Computed values

| Crystal | Space group | Method | E_form [eV atom⁻¹] |
|---|---|---|---|
| CaLaMgSbO6 | P21 | DFT (r2SCAN) | -2.9 |